DFT results

Nd2B3C2 (space group Cmmm) by r²SCAN => D_calc 6.12 g/cm³, ΔE vs. competing phases 17 meV atom⁻¹, total density of states (TDOS) at E_F 0.32 per eV per atom
Ag2Te2O7 (space group Imma) by r²SCAN => D_calc 6.87 g/cm³, ΔE vs. competing phases 1 meV atom⁻¹, energy of cohesion 3.51 eV/atom, total density of states (TDOS) at E_F 0.09 per eV per atom
TiCoB (space group Pnma) by r²SCAN => D_calc 6.37 g/cm³, ΔE vs. competing phases 77 meV atom⁻¹, energy of cohesion 5.82 eV/atom, total density of states (TDOS) at E_F 0.54 per eV per atom
SrLaCeN3 (space group P3m1) by r²SCAN => D_calc 6.39 g/cm³, ΔE vs. competing phases 13 meV atom⁻¹, energy of cohesion 5.44 eV/atom
Ag3Br (space group Pmma) by rev-vdW-DF2 => D_calc 7.75 g/cm³, ΔE vs. competing phases 49 meV atom⁻¹, total density of states (TDOS) at E_F 0.19 per eV per atom
Mg3Hf2N4 (space group R-3m) by r²SCAN => D_calc 7.20 g/cm³, ΔE vs. competing phases 67 meV atom⁻¹, energy of cohesion 5.54 eV/atom, total density of states (TDOS) at E_F 0.11 per eV per atom
Cu2AlBSe4 (space group I-4) by r²SCAN => D_calc 5.20 g/cm³, ΔE vs. competing phases 35 meV atom⁻¹, energy of cohesion 3.92 eV/atom
V2P2O7 (space group P2_1/c) by r²SCAN+U => D_calc 3.62 g/cm³, ΔE vs. competing phases 32 meV atom⁻¹
Dy2InGe2 (space group P4/mbm) by r²SCAN => D_calc 8.65 g/cm³, ΔE vs. competing phases 0 meV atom⁻¹, total density of states (TDOS) at E_F 0.45 per eV per atom
Cu2O (space group Cmce) by r²SCAN+U => D_calc 6.27 g/cm³, ΔE vs. competing phases 54 meV atom⁻¹ [experiment: Cu2O (Pn-3m): density 6.1 g/cm³]
Pb3BiAuS5 (space group Cm) by rev-vdW-DF2 => D_calc 7.42 g/cm³, ΔE vs. competing phases 41 meV atom⁻¹
BaOs2Si2 (space group Pnma) by r²SCAN => D_calc 9.49 g/cm³, ΔE vs. competing phases 378 meV atom⁻¹, energy of cohesion 5.69 eV/atom, total density of states (TDOS) at E_F 0.62 per eV per atom